Computed values

PBEsol gives monoclinic InAl7N8 (Cm) (with the lattice vectors of GaAl7N8) a harmonic mean of the directional hole effective masses of 1.001 m₀.
PBEsol predicts that monoclinic InHgAsS3 (Cc) ((001) in-plane biaxial strain of +1.5%) has a harmonic mean of the directional hole effective masses of 0.538 m₀.
PBEsol predicts that monoclinic GaAlP2 (Cm) has a harmonic mean of the directional hole effective masses of 0.345 m₀.
r2SCAN+D3(BJ) gives orthorhombic Sb2Se3 (Pnma) ((100) in-plane biaxial strain of +2.25%) a harmonic mean of the directional hole effective masses of 0.478 m₀.